First-principles data

GGA-PBEsol predicts that InGaBP3 [P3m1] has a lowest zone-center optical phonon frequency (negative if imaginary) of 55.01 cm⁻¹, an average κL at 300 K of 8.548 W/(m K), a phonon thermal conductivity perpendicular to the c-axis at 300 K of 8.785 W/(m K), a lattice thermal conductivity parallel to c (300 K) of 8.074 W/(m K) and an average lattice thermal conductivity of the isotopically pure crystal at 300 K of 8.642 W/(m K).